formula; case; theory; remark; activation barrier (from the adsorbed state) [eV]; transition-state energy (relative to the separated reactants) [eV]; reverse barrier (from the adsorbed products) [eV]
Si(110), with one H on each top Si atom; etch step (*Si)(*SiH)2SiH + HF(g) + HF(g) → (*Si)(*SiH)2SiF + HF(g) + H2(g) (HF replacing H, with a second HF as the proton's relay), 1.25 nm² cell; rev-vdW-DF2//r²SCAN+rVV10; r2SCAN+rVV10 missed its lab check on barriers; 1.15; 0.67; 1.98
amorphous SiO2 surface bearing 4.1 OH per square nanometer; "etch step (*O)Si(OH)3 + H2O(g) → *OH + Si(OH)4(g) (H2O breaking the last Si-O back bond; once the site has reacted with 2 H2O), Si site with initial Si-O bond lengths of 1.61, 1.61, 1.63 and 1.65 Å, cleavage of the 1.63 Å bond, 1.45 nm² surface cell"; HSE06-D3(BJ)//r²SCAN+rVV10 with a ωB97M-V cluster correction; "r2SCAN+rVV10 missed its lab check on barriers; one patch of a glass that a learned potential made; one site of one small amorphous model; the surface is metastable, as it has a lower form"; 1.68; 1.02; 1.45